First-principles data

1. loss of one H atom from adsorbed CHCHCHCHCHO to the Rh(111) surface, leaving CHCHCHCHCO* and H*: optB88-vdW//rev-vdW-DF2 (remark: not checked against measurements) energy of reaction with all species adsorbed separately -0.35 eV
2. zirconium trialuminide (Al$_{3}$Zr) (I4/mmm), random distribution of Al on the Zr sublattice, D023 phase, concentration of 48% on the Zr sublattice, or 12.0 per 100 total lattice sites: r2SCAN on PBEsol geometries approximate relative contribution of zirconium to the PDOS at E$_{F}$ 50 %, approximate relative contribution of aluminum to the PDOS at E$_{F}$ 50 %
3. amorphous InGaZnO_x (In/Ga/Zn molar ratio 2/1/3), In atom (bonded to 5 O; to 4 O without the defect; 2.72 Å from the defect) at interstitial H (charge -1; as a hydroxyl; nearest metals Zn at 2.4 Å, Zn at 2.6 Å, In at 2.7 Å, In at 2.7 Å and Zn at 2.8 Å): DFT-r2SCAN (remark: not checked against measurements; a learned potential made the glass; it may ionize in a larger cell; metals trap two of the electrons, and in HSE06 such forms are almost never as stable as charge +1; includes a lasting rearrangement of the glass; without the cell's charged background, about 0.2 eV higher per unit of positive charge; with the core hole its sign may differ) initial-state indium 1s core-electron binding energy minus its mean value in the film without defects 0.31 eV, In 1s binding energy shift without final-state effects, relative to the same atom in the absence of the defect -0.08 eV
4. Mn_Se in free-standing monolayer 2H-WSe$_{2}$: rev-vdW-DF2 stable defect charge q (E$_{F}$ = midgap) 0.00 e
5. H at the Σ7 (321)[$\bar{1}$11] symmetric tilt grain boundary in bcc Mo, 1 solute atom per 0.93 nm²: DFT-PBEsol (remark: only its sign in r2SCAN was checked against measurements) Rice-Wang embrittlement energy per solute atom, signed negative for embrittlers and positive for cohesion enhancers, solute not redistributed after cleavage -0.41 eV
6. barium titanate (BaTiO$_{3}$) (P4mm), tetragonal perovskite structure, in tension along [001], other stresses relaxed: DFT-r2SCAN (remark: in r2SCAN the structure is unstable, or nearly so, even before it's strained; the structure may change to another form before the highest stress) Cauchy stress at 55% tensile strain 19.1 GPa, Cauchy stress at 57.5% tensile strain 18.2 GPa
7. Si(110) surface with all other sites capped by H, band of the umbrella of CH3 bonded to Si (one mode per cell) at the reacting site before the step SiH2CH3* → SiH* + CH4(g) (at two bonded surface atoms (Si-SiH2CH3 and Si-H)), computational cell 1.3 nm² in area: rev-vdW-DF2 harmonic normal-mode frequency 1234 1/cm
8. O_i defect in amorphous In-Zn oxide, cation ratio In:Zn = 1:1, peroxide dumbbell when relaxed at charge 0, O–Zn 2.12 Å and O–In 2.19 Å at one end, O–In 2.25/2.34/2.55 Å at the other: HISS (remark: a learned potential made the glass; not checked against measurements, and a related check on crystals missed; a single hole may be bound too weakly; one site in one model; includes a lasting rearrangement of the glass) (0/1-) level's depth below the conduction band minimum 0.14 eV, (1-/2-) level's depth below the conduction band minimum 1.47 eV, (0/1-) level relative to the valence band maximum 2.70 eV, (1-/2-) level relative to the valence band maximum 1.38 eV